KB2BiO6 (space group P-1) by hybrid DFT (HSE06) -> calculated electronic band gap 3.30 eV
monoclinic Ru$_3$Pt$_2$Ag (space group Cm), (010) slab, 4.1-Å-thick slab by hybrid DFT (HSE06) -> calculated electronic band gap 0.00 eV
monoclinic MgZn$_3$W$_4$O$_{16}$ (space group C2) by hybrid DFT (HSE06) -> calculated electronic band gap 4.56 eV
rhombohedral Cd$_2$Zn$_2$S$_3$Se (space group R3m), (11-20) slab, 6.0-Å-thick slab by HISS -> calculated electronic band gap 3.27 eV
monoclinic MoO$_2$Cl$_2$ (space group Cc) by hybrid DFT (HSE06) -> calculated electronic band gap 3.14 eV
tetragonal CaAuBi$_2$ (space group I4/mmm), (100) slab, 4.7-Å-thick slab by hybrid DFT (HSE06) -> calculated electronic band gap 0.00 eV
orthorhombic InTiF$_5$ (space group Imm2) by OFR2 -> calculated electronic band gap 1.44 eV
Y$_4$AgAl$_3$, film, in (110) orientation,, about 10 Å thick, with gallium in place of the outermost aluminum by HISS -> calculated electronic band gap 0.00 eV
tetragonal CaMgBi (space group I4/mmm), (100) slab, 6.8-Å-thick slab by hybrid DFT (HSE06) -> calculated electronic band gap 0.00 eV
orthorhombic La$_4$NiPt$_5$Mn$_2$Si$_8$ (space group Fmm2) by PBEsol+DMFT -> calculated electronic band gap 0.00 eV
CaYLi2Pb2 (space group C2/m) by hybrid DFT (HSE06) -> calculated electronic band gap 0.00 eV
monoclinic Cu$_4$Zn$_2$SnGeSe$_8$ (space group C2) by HSEsol -> calculated electronic band gap 0.77 eV
cubic NaBaHgBi (space group F-43m), (110) slab, 8.5-Å-thick slab by DFT-PBEsol -> calculated electronic band gap 0.31 eV
tetragonal ScCo$_4$Sb$_2$ (space group P4$_2$/mnm), (100) slab, 7.3-Å-thick slab by hybrid DFT (HSE06) -> calculated electronic band gap 0.00 eV
orthorhombic ordered Mg$_{0.5}$Zn$_{0.5}$S (space group Pmn2$_1$), (100) slab, 11.7-Å-thick slab by HSE03 -> calculated electronic band gap 3.83 eV
cubic Pd$_2$Si (space group Fm-3m) by hybrid DFT (HSE06) -> calculated electronic band gap 0.00 eV; vs lab value: Pd2Si (P-62m): band gap = 0 eV (a metal, no gap)
In4HgSe3 (space group Pmn21), (110) surface, 12.0 Å film by r2SCAN+D4 -> calculated electronic band gap 0.50 eV
ScIrAl$_2$, film, in (001) orientation,, ~14 Å thick, indexed on the ordered crystal's axes, outermost Al replaced by Ga by hybrid DFT (HSE06) -> calculated electronic band gap 0.00 eV
tetragonal TaAu (space group P4/mmm), (110) slab, 12.2-Å-thick slab by HSE12s -> calculated electronic band gap 0.00 eV
monoclinic Li$_2$Ba$_2$ZrS$_5$ (space group C2/m) by HISS+SOC -> calculated electronic band gap 2.30 eV
rhombohedral AgZn$_2$Ga (space group R3m), (11-20) slab, 8.7-Å-thick slab by hybrid DFT (HSE06) -> calculated electronic band gap 0.00 eV
cubic SrGa$_2$O$_4$ (space group Fd-3m) by r2SCANh -> calculated electronic band gap 3.62 eV; vs lab value: SrGa2O4 (phase not stated): optical gap = 4.7 eV (optical absorption)
trigonal Ta$_2$VO$_6$ (space group P-31m), (11-20) slab, 5.2-Å-thick slab by hybrid DFT (HSE06) -> calculated electronic band gap 0.73 eV
orthorhombic Mn$_2$Co$_3$Si (space group Cmmm), (010) slab, 17.9-Å-thick slab by hybrid DFT (HSE06) -> calculated electronic band gap 0.00 eV
Sn2GeSi (space group P-3m1), (10-10) surface, 11.0 Å film, hydrogen-capped by HSE12s -> calculated electronic band gap 0.00 eV
CaIrSn3 (space group I4mm) by hybrid DFT (HSE06) -> calculated electronic band gap 0.00 eV
TiVO$_4$, film, in (110) orientation,, film thickness ca. 14 Å, Miller indices {112} in the underlying tetragonal lattice, Se substitution at the outermost O positions by hybrid DFT (HSE06) -> calculated electronic band gap 0.00 eV
monoclinic Ir$_2$Pt$_2$Ni$_3$ (space group C2/m) by PBEsol+DMFT -> calculated electronic band gap 0.00 eV
rhombohedral Sc$_3$BiC (space group R-3m) by DFT-PBEsol -> calculated electronic band gap 0.00 eV
Cs$_2$MoOF$_5$, film, in (100) orientation,, around 10 Å thick, {110} surface in the parent cubic setting by HSE12 -> calculated electronic band gap 3.65 eV
orthorhombic SrLaAuSTe$_2$ (space group Cmcm) by hybrid DFT (HSE06) -> calculated electronic band gap 1.46 eV
FePd$_5$, film, in (010) orientation,, about 11 Å thick, with platinum in place of the outermost palladium by HSE03 -> calculated electronic band gap 0.00 eV